Formula & Symmetry & Theory & Remark & Result \\
\hline
KHI & R3m & r²SCAN+rVV10 & - & energy offset between the first and second valence bands 0.00 eV \\
Li$_{2}$UV$_{2}$S$_{6}$ & C2/m & r2SCAN & - & average Li Bader charge 0.91 e; average U Bader charge 2.11 e; average V Bader charge 1.47 e; average S Bader charge -1.14 e \\
ordered Mg$_{0.75}$Cd$_{0.25}$Cl$_{2}$ & R$\bar{3}$m & r²SCAN+rVV10 shifted to the HSE06 gap & - & lowest photon energy with direct absorption coefficient α$_{dir}$ ≥ 1 μm⁻¹ 5.92 eV; calculated absorption threshold measured from the band-gap energy 0.30 eV; lowest photon energy with direct absorption coefficient α$_{dir}$ ≥ 10 μm⁻¹ 6.84 eV; direct optical absorption coefficient α at λ = 589 nm 0.00 per μm; ideal solar cell efficiency for a 0.5 μm thick absorber with direct absorption only 0.0 % \\
Ca$_{2}$Pd$_{4}$Ge$_{3}$Si & P$\bar{4}$m2 & r2SCAN & metallic, and in good metals electrons carry most of the heat & bulk modulus divided by modulus of rigidity 3.60; longitudinal speed of sound 4.53 km/s; shear wave velocity 2.04 km/s; mean acoustic wave velocity 2.30 km/s; θ$_{D}$ 259 K; minimum lattice thermal conductivity 0.69 W m-1 K-1 \\
ZnMnF$_{6}$ & R$\bar{3}$ & r²SCAN+U & - & bulk modulus divided by modulus of rigidity 1.07; longitudinal speed of sound 4.43 km/s; shear wave velocity 2.86 km/s; mean acoustic wave velocity 3.14 km/s; θ$_{D}$ 412 K; minimum lattice thermal conductivity 1.1 W m-1 K-1 \\
Mg$_{3}$AuGa$_{3}$Ge$_{2}$ & P$\bar{6}$2m & r2SCAN & - & volume-normalized absorption cross section of a small nanosphere in water (400–700 nm) 7.9 μm²/μm³; volume-normalized absorption cross section of a small nanosphere in water (700–1350 nm) 3.2 μm²/μm³ \\
Sr6P2NS & P21/c & HSE06 & - & calculated band gap 0.00 eV \\
C$_{6}$H$_{9}$N$_{7}$O$_{3}$ & P$\bar{1}$ & HSE06 & - & calculated band gap 3.26 eV \\
Tl3MnCr2S6 & C2/m & r2SCAN & - & ΔH$_{f}$ -0.79 eV/atom \\
LaSeF & P6$_{3}$/mmc & r2SCAN & - & La–F nearest-neighbor distance 2.44 Å; La–Se nearest-neighbor distance 3.19 Å \\
Ba$_{2}$BiNiO$_{6}$ & Fm$\bar{3}$m & r²SCAN+U & - & total DOS at the Fermi energy calculated with SOC 0.18 per eV per atom \\
VMnCoRu & F$\bar{4}$3m & r2SCAN & - & calculated band gap 0.00 eV \\